First-principles data

Compound & Space group & Case & Method & Remark & Result \\
\hline
hexagonal ZrTaN2 & P-6, no. 174 & - & PBEsol & doubtful & DOS within ~0.4 eV of EF 0.406 states/eV per atom \\
hexagonal ordered TiW0.5Mo0.5Te4 & P-6m2, no. 187 & +1.6% uniaxial strain along [1-100], other dimensions held & optB88-vdW & - & DOS within ~0.4 eV of EF 0.396 states/eV per atom \\
trigonal ordered ScTa0.5Nb0.5N2 & P3m1, no. 156 & at 7.5 GPa & PBE & - & DOS within ~0.4 eV of EF 0.118 states/eV per atom \\
CdTe5 & Pmna & - & LDA & - & DOS within ~0.4 eV of EF 0.460 states/eV per atom \\
trigonal Pb2Si6C7Ge & P3m1, no. 156 & on the lattice of Sn2Si6C7Ge & PBEsol & - & DOS within ~0.4 eV of EF 0.151 states/eV per atom \\
hexagonal CaMg4Mn & P-6m2, no. 187 & - & PBEsol & - & DOS within ~0.4 eV of EF 0.761 states/eV per atom; electron spin polarization in an energy window around EF -28.88 %; highest spin magnetic moment among all atomic sites 3.961 μB \\
InAgO & Cmme & - & PBEsol & doubtful: the average over energy may be far from the value at the Fermi level itself, and can even change the other way & DOS within ~0.4 eV of EF 0.130 states/eV per atom \\
rhombohedral Sr3Au2 & R-3, no. 148 & - & PBE & - & DOS within ~0.4 eV of EF 0.660 states/eV per atom \\
monoclinic Ta4Co7Cu & C2/m, no. 12 & -0.5% biaxial strain in the (100) plane & PBE & - & DOS within ~0.4 eV of EF 1.345 states/eV per atom \\
orthorhombic ZrNbN2 & Imma, no. 74 & +0.5% uniaxial strain along [100] & r²SCAN & - & DOS within ~0.4 eV of EF 0.386 states/eV per atom; E_strain 0.279 meV atom⁻¹; uniaxial stress σ (positive in tension) 1.750 GPa \\
monoclinic ordered PtNi3Ge0.5Si1.5 & Pm, no. 6 & - & PBEsol & doubtful: the average over energy may be far from the value at the Fermi level itself, and can even change the other way & DOS within ~0.4 eV of EF 0.380 states/eV per atom \\
Pt2SSe3 & P2/m & - & PBE & - & DOS within ~0.4 eV of EF 0.228 states/eV per atom \\
rhombohedral CrTaC2 & R-3m, no. 166 & spins ferromagnetic & LDA & - & DOS within ~0.4 eV of EF 0.656 states/eV per atom; electron spin polarization in an energy window around EF 32.64 %; highest spin magnetic moment among all atomic sites 1.129 μB \\
trigonal TiWS3Se & P3m1, no. 156 & - & rev-vdW-DF2 & - & DOS within ~0.4 eV of EF 0.297 states/eV per atom \\
orthorhombic ZrP2 (zirconium diphosphide) & Pnma, no. 62 & +3% uniaxial strain along [010], other dimensions held & PBE & - & DOS within ~0.4 eV of EF 0.175 states/eV per atom; E_strain 10.15 meV atom⁻¹; uniaxial stress σ (positive in tension) 6.295 GPa \\
orthorhombic Pb3HfNb2O9 & Cmmm, no. 65 & - & TPSS & - & DOS within ~0.4 eV of EF 0.294 states/eV per atom \\
orthorhombic Ti3Cu2Al & Pmmn, no. 59 & - & LDA & - & DOS within ~0.4 eV of EF 0.645 states/eV per atom \\
monoclinic WTiNb2O8 & Pm, no. 6 & +1% uniaxial strain along [001], other dimensions held & PBEsol & - & DOS within ~0.4 eV of EF 0.472 states/eV per atom; E_strain 1.006 meV atom⁻¹; uniaxial stress σ (positive in tension) 3.355 GPa \\
orthorhombic Ti3Nb2VN6 & Amm2, no. 38 & +1.5% biaxial strain in the (001) plane & PBE & - & DOS within ~0.4 eV of EF 0.484 states/eV per atom; E_strain 8.320 meV atom⁻¹; half-trace of the in-plane stress tensor (compression negative) 8.927 GPa \\
orthorhombic TiTaNbAl9 & Fmm2, no. 42 & - & revTPSS & - & DOS within ~0.4 eV of EF 0.266 states/eV per atom \\
CaHfFe4 & P-6m2 & no spin & PBEsol & - & DOS within ~0.4 eV of EF 1.651 states/eV per atom; total energy with respect to the ferromagnetically initialised solution 127.7 meV per Fe atom \\
monoclinic MoS2 (molybdenum disulfide) & P2_1/m, no. 11 & - & r2SCAN+D3(BJ) & - & DOS within ~0.4 eV of EF 0.290 states/eV per atom \\
orthorhombic RuMo3Si8 & Cmmm, no. 65 & - & PBEsol & - & DOS within ~0.4 eV of EF 0.342 states/eV per atom \\
monoclinic Mo6C5 & C2/m, no. 12 & +3% uniaxial strain along [100] & PBEsol & - & DOS within ~0.4 eV of EF 0.600 states/eV per atom; E_strain 8.959 meV atom⁻¹; uniaxial stress σ (positive in tension) 8.751 GPa \\
hexagonal V6As5P & P-62m, no. 189 & at 3 GPa & PBEsol & - & DOS within ~0.4 eV of EF 0.667 states/eV per atom \\
Co3RuSi8 & Cmmm & - & BLYP & - & DOS within ~0.4 eV of EF 0.398 states/eV per atom \\
hexagonal ScNi6AsP3 & P-6m2, no. 187 & -1.2% uniaxial strain along [0001] & WC & - & DOS within ~0.4 eV of EF 0.540 states/eV per atom; E_strain 0.894 meV atom⁻¹; uniaxial stress σ (positive in tension) -1.804 GPa \\
trigonal Zr3MoSe4Te4 & P3m1, no. 156 & - & revPBE & - & DOS within ~0.4 eV of EF 0.467 states/eV per atom \\
trigonal ordered Ge0.875Si0.125C & P3m1, no. 156 & +1.6% biaxial strain in the (0001) plane, other dimensions held & GFN1-xTB (tight binding) & - & DOS within ~0.4 eV of EF 0.210 states/eV per atom; E_strain 4.988 meV atom⁻¹; half-trace of the in-plane stress tensor (compression negative) 3.475 GPa \\
orthorhombic PdAuCu2Sn2 & Cmcm, no. 63 & - & PBE & doubtful & DOS within ~0.4 eV of EF 0.335 states/eV per atom \\
tetragonal RuCuAl4 & P4/nmm, no. 129 & +2% biaxial strain in the (001) plane & r²SCAN & - & DOS within ~0.4 eV of EF 0.387 states/eV per atom; E_strain 7.480 meV atom⁻¹; half-trace of the in-plane stress tensor (compression negative) 3.785 GPa \\
HfTi3Si4 & Pm & Pm order with 40% unlike pairs & PW91 & - & DOS within ~0.4 eV of EF 0.381 states/eV per atom \\